{"compound": "[Sc(NH2O)(H2O)5]2+ cation in aqueous media", "system": "distorted pentagonal bipyramidal, singlet, ligand bound by 1 O on N and 1 amine N; ligand, in any protonation state: hydroxylamine", "method": "B3LYP-D4/C-PCM with no outer waters", "bond length from Sc to the ligand's O on N [Å]": 1.984, "Sc–N coordination bond length for the ligand's amine group [angstrom]": 2.177, "shortest Sc–OH2 bond length [angstrom]": 2.179, "max. scandium–water bond length r(Sc–Ow) [angstrom]": 2.262}
{"compound": "initially bare Si(111), with adatoms and rest atoms (2×2), after adsorbing 3.9 F per nm²", "system": "1.53 nm² cell", "method": "r²SCAN+rVV10", "mean Bader charge of added F bonded to 1 Si [e]": -0.88, "mean F-Si bond length for added F bonded to 1 Si [angstrom]": 1.604}